LDA gives cubic ordered Al0.25In0.75N (P-43m, #215) a GH of 68.05 GPa, an E_VRH of 178.5 GPa, a second-order elastic constant C11 of 210.1 GPa, a second-order elastic constant C12 of 132.1 GPa, a second-order elastic constant C44 of 98.80 GPa and a Poisson's ratio (Voigt–Reuss–Hill average) of 0.312.
RPBE predicts that a (11-20)-oriented surface of trigonal gold yttrium sulfide (AuYS2) (P3m1, #156) (11.0 Å thick layer) (remark: doubtful: it includes the strain energy of another functional's geometry) has a specific surface energy of 0.07 J m-2.
PBE gives a (110)-oriented surface of tetragonal WMoGe2Si2 (P4mm, #99) (4.6 Å thick layer) (remark: doubtful) a DOS within ~0.2 eV of EF of 0.770 states/eV per atom.
PBEsol gives Si4Ge3C (P-43m) an average volume per atom of 18.1 A^3/atom.